Computed values

[r2SCAN with the gap of HSE06, with independent particles] Al4Ga4OsRu3 in C2, No. 5: film extinction coefficient at 365 nm = 2.17
[r2SCAN with the gap of HSE06, with independent particles] half-Heusler BiCoHf: film extinction coefficient at 365 nm = 2.85, film refractive index at 365 nm = 4.30
[r2SCAN+rVV10, with independent particles] RuIr2 in P63/mmc: film extinction coefficient at 365 nm = 4.30, film refractive index at 365 nm = 2.20
[r2SCAN, with independent particles] ZrB12 (zirconium dodecaboride) in Fm-3m, No. 225: film extinction coefficient at 365 nm = 1.71, film refractive index at 365 nm = 2.82
[r2SCAN with the gap of HSE06, with independent particles] NiB12 in R-3m: film extinction coefficient at 365 nm = 1.07, film refractive index at 365 nm = 3.16
[r2SCAN with the gap of HSE06, with independent particles] Lu5In5Te8Se2 in R-3m: film extinction coefficient at 365 nm = 2.26, film refractive index at 365 nm = 4.14
[r2SCAN with the gap of HSE06, with independent particles] RuGaAl in Fdd2: film extinction coefficient at 365 nm = 2.37, film refractive index at 365 nm = 3.66
[r2SCAN, with independent particles] ScOs2B in Cmcm: film extinction coefficient at 365 nm = 2.77, film refractive index at 365 nm = 3.76
[r2SCAN, with independent particles] Ti2RhIr3Zn2 in Pn-3m: film extinction coefficient at 365 nm = 3.47, film refractive index at 365 nm = 3.97
[r2SCAN, with independent particles] TiIr2Be in Fm-3m: film extinction coefficient at 365 nm = 2.57, film refractive index at 365 nm = 4.38
[r2SCAN, with independent particles] BiPtO in P4/nmm: film extinction coefficient at 365 nm = 2.67, film refractive index at 365 nm = 2.53
[r2SCAN+rVV10 with the gap of HSE06, with independent particles] AgCuLi4Sb2 in I-42d, No. 122: film extinction coefficient at 365 nm = 2.69, film refractive index at 365 nm = 4.07
[r2SCAN+U with the gap of HSE06, with independent particles] WRh2O6 in P-31m, No. 162: film extinction coefficient at 365 nm = 1.37, film refractive index at 365 nm = 3.06
[r2SCAN, with independent particles] Re2Mo2CN in P-6m2, No. 187: film extinction coefficient at 365 nm = 2.97, film refractive index at 365 nm = 4.23
[r2SCAN+U with the gap of HSE06, with independent particles] Pd3Ni2O8 in R-3m, No. 166: film extinction coefficient at 365 nm = 0.18, film refractive index at 365 nm = 3.36
[r2SCAN with the gap of HSE06, with independent particles] monoclinic hafnia in P21/c, No. 14: film extinction coefficient at 365 nm = 0.00, film refractive index at 365 nm = 2.15
[r2SCAN with the gap of HSE06, with independent particles] CdRh2O4 in Fd-3m: film extinction coefficient at 365 nm = 0.61, film refractive index at 365 nm = 2.92
[r2SCAN+U, with independent particles] Ti2Zr7O9 in P-62m, No. 189: film extinction coefficient at 365 nm = 2.50, film refractive index at 365 nm = 2.15
[r2SCAN+U with the gap of HSE06, with independent particles] WTaO5 in C2/c, No. 15: film extinction coefficient at 365 nm = 0.65, film refractive index at 365 nm = 3.14
[r2SCAN with the gap of HSE06, with independent particles] PdOsZrHfSb2 in Pmm2, No. 25: film extinction coefficient at 365 nm = 2.82, film refractive index at 365 nm = 3.94
[r2SCAN+rVV10 with the gap of HSE06, with independent particles] Ge3Se2S in Pnma, No. 62: film extinction coefficient at 365 nm = 1.77, film refractive index at 365 nm = 3.94
[r2SCAN, with independent particles] CuScGe in F-43m, No. 216: film extinction coefficient at 365 nm = 2.51, film refractive index at 365 nm = 3.10
[r2SCAN+rVV10 with the gap of HSE06, with independent particles] SnSc2Se4 in Cmcm, No. 63: film extinction coefficient at 365 nm = 1.54, film refractive index at 365 nm = 3.94
[r2SCAN, with independent particles] AlTiOs2 in P63/mmc, No. 194: film extinction coefficient at 365 nm = 2.73, film refractive index at 365 nm = 2.52